Calculated properties

crystal & space group & case & theory & remark & result \\
\hline
(10$\bar{1}$0)-oriented LiPd$_2$PtB surface & P$\bar{6}$2m & - & r2SCAN meta-GGA & - & surface formation energy 1.53 J/m2 \\
(112)-oriented ZnBeTe$_2$ surface & P$\bar{4}$m2 & - & r2SCAN meta-GGA & - & surface formation energy 0.35 J/m2 \\
LaGaTe$_2$ & R$\bar{3}$m & - & r²SCANh & - & magnetic moment 0.00 μ_B/atom \\
Zr$_3$Co$_8$Cu & R3m & - & r2SCAN meta-GGA & - & shear modulus G 38 GPa; elastic modulus (E) 106 GPa \\
(213)-oriented La$_4$SnBi$_2$ surface & I$\bar{4}$2d & - & DFT (PBEsol) & - & surface formation energy 0.92 J/m2 \\
Cu$_2$(PO$_4$)F & C2/c & - & Boltzmann equation in r²SCAN+U & - & mean relative phonon linewidth at room temperature (BTE, r2SCAN+U) 8.40 % \\
YPt$_2$Au$_3$ & P$\bar{6}$2m & - & r2SCAN meta-GGA & - & volume per atom 18.9 Å3/atom \\
ScZrNi$_2$Sn$_2$ & R3m & - & r2SCAN meta-GGA & - & imaginary part of the interband dielectric function averaged over 800–2500 nm 8.8; mean absorption cross section per unit volume of a small sphere in water at wavelengths from 700 to 1350 nm 3.0 μm² per μm³; mean absorption cross section per unit volume of a small sphere in water at wavelengths from 400 to 700 nm 8.6 μm² per μm³ \\
NiRhTeO$_6$ & P4$_2$nm & temperature: 300 & Boltzmann equation in PET-OMat, on a structure that the potential relaxed and DFT didn't & - & mean relative phonon linewidth at room temperature (BTE, machine-learning potential) 0.97 %; coherence (tunnelling) conductivity normalised to total κ$_L$ at room temperature (BTE, MLIP force constants) 1.71 %; four-phonon scattering fraction for heat-carrying phonons at room temperature (BTE, MLIP) 10.8 %; phonon mean free path at 50% cumulative lattice thermal conductivity at room temperature (BTE, machine-learning potential) 62.2 nm \\
CaIr$_2$GaSi & I4mm & - & r2SCAN meta-GGA & - & incompressibility 133 GPa \\
Y$_4$NiS$_3$ & R$\bar{3}$m & - & r2SCAN meta-GGA & - & incompressibility 85 GPa \\
Ba$_4$Ta$_2$O$_9$ & P321 & - & HSE06 hybrid DFT & - & calculated E$_g$ (direct) 5.72 eV; volumetric mass density 6.75 g cm⁻³; signed distance to the hull of all other phases (positive above) -50 meV/atom \\
Ho$_6$Tl$_2$C & Fm$\bar{3}$m & - & Meep, on r²SCAN & - & extinction ratio of the wire-grid polariser at a wavelength of 193 nm 6.8 dB; wire-grid polarizer transmittance at 193 nm 23 % \\
(10$\bar{1}$)-oriented Ba$_2$FeO$_4$ surface & P2$_1$/c & - & r2SCAN meta-GGA & perhaps lowered by a distortion & surface formation energy 0.71 J/m2 \\
Sr$_4$BiAsO & I4mm & - & HSE06 hybrid DFT & - & calculated E$_g$ (direct) 1.71 eV \\
KAuSn & Pnma & (011) surface & r2SCAN meta-GGA & - & surface formation energy 0.37 J/m2 \\